First-principles data

crystal, symmetry, system, method, remark, maximum first-shell bond length around lutetium [angstrom]
perovskite LaLuO₃, -, under uniaxial strain of +2% in the [001] direction, GGA-PBEsol, -, 2.217
LaYLu₂O₆, "Pm, no. 6", under uniaxial strain of -2% in the [100] direction, r²SCAN, doubtful: the result may have an error that comes from the set-up or the analysis, 2.530